DFT results

Compound & Symmetry & Method & Remark & Mixing energy relative to HfSn$_{2}$ and TiSn$_{2}$ in the I4/mcm structure [meV per atom] \\
\hline
tetragonal ordered Hf$_{0.25}$Ti$_{0.75}$Sn$_{2}$ & P422 & DFT-PBEsol & doubtful: the cell and its end members may not have kept one structure & 2.636 \\